We ran r2SCAN+D3(BJ) on a neutral Ga vacancy (6-fold site) in Ca3Cu2Ga9 (C2/m) (28-atom cell) and found that its N(E) within ~0.4 eV of EF is 0.264 states/eV per atom. We ran WC on rhombohedral Ba₃Ti₄O₉ (R3̄m) and found that its N(E) within ~0.4 eV of EF is 0.448 states/eV per atom, its spin polarization around the Fermi energy is 16.52 % and its maximum local spin moment is 0.637 μ_B. When Lu_Sc in tetragonal ScPd₅Al₄ (P4/mmm) (1 out of 4) is calculated with DFT (PBEsol), the N(E) within ~0.4 eV of EF is 0.439 states/eV per atom. We ran DFT (PBEsol) on Al_Ge in orthorhombic Hf₃Ru₄Ge (Pmmm) (1 out of 4) and found that its N(E) within ~0.4 eV of EF is 0.212 states/eV per atom. We ran HSE06 hybrid DFT on Mo_Ni in orthorhombic NiSi (Pmmn) (1 out of 16) and found that its N(E) within ~0.4 eV of EF is 0.173 states/eV per atom. When neutral Mg_As in hexagonal MgRh₆SiAs₃ (P6̄m2) (periodic cell with 33 atoms) is calculated with r2SCAN meta-GGA, the N(E) within ~0.4 eV of EF is 0.424 states/eV per atom. When neutral Ti_Ta (8-fold site) in tetragonal TiTa (P4/mmm) (periodic cell with 32 atoms) is calculated with DFT (PBEsol), the N(E) within ~0.4 eV of EF is 1.677 states/eV per atom. We ran r2SCAN meta-GGA on Fe_Ga in Cr₂GaC MAX phase (1 out of 8) (remark: doubtful) and found that its N(E) within ~0.4 eV of EF is 0.614 states/eV per atom, its spin polarization around the Fermi energy is 17.06 %, its total spin moment per cell is 14.31 μ_B and its maximum local spin moment is 3.303 μ_B. When Zr substituting for Hf in Hf4AlP (I422) (1 in 16) is calculated with optPBE-vdW, the N(E) within ~0.4 eV of EF is 0.505 states/eV per atom. When Pb substituting for In (site 2 of 4) in RhIn5 (Pmma) (1 in 20) is calculated with MS-B86bl, the N(E) within ~0.4 eV of EF is 0.351 states/eV per atom. We ran rev-vdW-DF2 on orthorhombic Mg₄La₂RhAg (Amm2) and found that its N(E) within ~0.4 eV of EF is 0.589 states/eV per atom. We ran HSE03 on SnSTe (Imma) and found that its N(E) within ~0.4 eV of EF is 0.170 states/eV per atom. When Pt_Pd (8-fold site) in tetragonal Pd₄CuIn₃ (P4/mmm) (1 out of 16) is calculated with DFT (PBEsol), the N(E) within ~0.4 eV of EF is 0.335 states/eV per atom. When a neutral Cl-on-Br antisite (site 2 of 2) in Cs2IrClBr5 (I4mm) (36-atom cell) is calculated with r2SCAN meta-GGA (remark: doubtful: the cells may be in different spin or electronic states, so their differences needn't come from the stated change), the N(E) within ~0.4 eV of EF is 0.516 states/eV per atom. We ran AM05 on Ca8BiSb5 (I-4) and found that its N(E) within ~0.4 eV of EF is 0.584 states/eV per atom. We ran HSE06 hybrid DFT on Cd_Bi in rhombohedral Bi (1 out of 32) and found that its N(E) within ~0.4 eV of EF is 0.223 states/eV per atom. When neutral v_Zr (17-fold site) in hexagonal Zr₅CSb₃ (P6₃/mcm) (periodic cell with 36 atoms) is calculated with r2SCAN meta-GGA, the N(E) within ~0.4 eV of EF is 0.455 states/eV per atom. When Sc2Zr3TiNb2C8 (C2/m) is calculated with r2SCAN+rVV10, the N(E) within ~0.4 eV of EF is 0.166 states/eV per atom and the ΔE_mix vs. Imma ScZr₂NbC₄ and Imma ScTi₂NbC₄ is 16.56 meV atom⁻¹. When hexagonal Sc₂Ni₃Si (P6₃/mmc) is calculated with rev-vdW-DF2, the N(E) within ~0.4 eV of EF is 0.626 states/eV per atom. We ran OFR2 on Au_Zn in cubic Cu₇Zn (Fm3̄m) (1 out of 4) and found that its N(E) within ~0.4 eV of EF is 0.294 states/eV per atom. We ran r2SCAN meta-GGA on Sb_Ge in trigonal Mg₃Sc₃CuGe₂ (P31m) (1 out of 6) and found that its N(E) within ~0.4 eV of EF is 0.492 states/eV per atom. We ran OFR2 on Nb3In (Pm-3n) and found that its N(E) within ~0.4 eV of EF is 1.312 states/eV per atom. When BiRu3O6 (R3) is calculated with r2SCAN+D3(BJ), the N(E) within ~0.4 eV of EF is 0.627 states/eV per atom. We ran r2SCAN meta-GGA on W_Si in tetragonal Hf₂Si (I4/mcm) (1 out of 8) and found that its N(E) within ~0.4 eV of EF is 0.614 states/eV per atom. We ran DFT (PBEsol) on monoclinic Co₅NiAgCu (P2) and found that its N(E) within ~0.4 eV of EF is 1.164 states/eV per atom, its spin polarization around the Fermi energy is -71.63 % and its maximum local spin moment is 1.760 μ_B. We ran HSE06 hybrid DFT on Cl_Se (site 1 of 3) in orthorhombic Ag₃BiSe₄ (Pmn2₁) (1 out of 16) and found that its N(E) within ~0.4 eV of EF is 0.300 states/eV per atom. When Li_Mg (site 5 of 5) in hexagonal Mg₁₅Co (P6̄m2) (1 out of 45) is calculated with r2SCAN+rVV10, the N(E) within ~0.4 eV of EF is 0.346 states/eV per atom, the spin polarization around the Fermi energy is -7.86 % and the maximum local spin moment is 1.985 μ_B. When tetragonal Pd₄Au₃Al (I4/mmm) is calculated with OFR2, the N(E) within ~0.4 eV of EF is 0.343 states/eV per atom. We ran BLYP on W_Ti in tetragonal ScTi₂Fe₃ (P4/mmm) (1 out of 8) and found that its N(E) within ~0.4 eV of EF is 0.458 states/eV per atom. When Te_Se (site 2 of 2) in trigonal Ti₃S₄Se₂ (P3m1) (1 out of 8) is calculated with r2SCAN+D3(BJ), the N(E) within ~0.4 eV of EF is 0.257 states/eV per atom. We ran r2SCAN+rVV10 on monoclinic Zr₂TaSe₂S₃Te (Cm) and found that its N(E) within ~0.4 eV of EF is 0.370 states/eV per atom and its ΔE_mix vs. Cm Zr₂TaSe₅Te and Cm Zr₂TaS₅Te is -5.037 meV atom⁻¹. When tetragonal Ti₂MnIn (P4/mmm) is calculated with r2SCAN+SOC, the N(E) within ~0.4 eV of EF is 0.524 states/eV per atom.